DFT results

Formula	Symmetry	System	Theory	Result
InAl2BAs4	Amm2, No. 38	-	r²SCAN	lowest optical phonon frequency at Γ (imaginary shown as negative) 46.28 cm^-1; orientation-averaged phonon thermal conductivity at 300 K 14.48 W/(m K); lattice thermal conductivity (κxx + κyy + κzz)/3 at 300 K with one isotope per element 14.54 W/(m K)
MgBe2ZnS4	P-42m, No. 111	(001) plane strained biaxially by -1%	SevenNet-0 (machine-learned potential)	lowest optical phonon frequency at Γ (imaginary shown as negative) 110.1 cm^-1
hexagonal Ge2Bi2Te5	P-3m1	-	rVV10	lowest optical phonon frequency at Γ (imaginary shown as negative) -55.32 cm^-1
Li2GaAlO4	I-4, No. 82	-	HSE06	lowest optical phonon frequency at Γ (imaginary shown as negative) 260.9 cm^-1
HgZn3S2Se2	Pm, No. 6	uniaxial [100] strain of +3%, laterally clamped	r²SCAN	lowest optical phonon frequency at Γ (imaginary shown as negative) 32.54 cm^-1
Zn3SeTe2	P-4m2, No. 115	-	r²SCAN	lowest optical phonon frequency at Γ (imaginary shown as negative) 40.38 cm^-1; orientation-averaged phonon thermal conductivity at 300 K 10.80 W/(m K); phonon thermal conductivity κph in the plane normal to c at 300 K 11.72 W/(m K); κph ∥ c at 300 K 8.941 W/(m K); lattice thermal conductivity (κxx + κyy + κzz)/3 at 300 K with one isotope per element 11.18 W/(m K)
defect chalcopyrite zinc gallium telluride	I-4, No. 82	-	PBEsol	lowest optical phonon frequency at Γ (imaginary shown as negative) 57.30 cm^-1; orientation-averaged phonon thermal conductivity at 300 K 3.866 W/(m K); phonon thermal conductivity κph in the plane normal to c at 300 K 3.663 W/(m K); κph ∥ c at 300 K 4.274 W/(m K); lattice thermal conductivity (κxx + κyy + κzz)/3 at 300 K with one isotope per element 3.948 W/(m K)
Ti5Cu	P4/mmm, No. 123	-	PBEsol	lowest optical phonon frequency at Γ (imaginary shown as negative) 99.45 cm^-1; basal-plane resistivity due to electron-phonon scattering at 300 K 63.38 micro-ohm cm; c-axis electron-phonon resistivity at 300 K 96.12 micro-ohm cm; λ 0.839; electron MFP at 300 K 1.826 nm